## ordered AlP<sub>0.75</sub>As<sub>0.25</sub> [Pm], (100) plane strained biaxially by +1.5%, remaining dimensions unchanged
HSE06@PBE results
theoretical band gap: 2.17 eV

## Sc<sub>2</sub>GaN<sub>3</sub> [P3m1], 17% unlike-species pairs, P3m1 ordering
HSE03 results
theoretical band gap: 3.32 eV

## Ga<sub>2</sub>AlP<sub>3</sub> [P3m1]
PBE+D3(BJ) results
theoretical band gap: 1.46 eV

## Ca4GeN4 [P21/c], +3% biaxial strain in the (010) plane
HSE results
theoretical band gap: 2.34 eV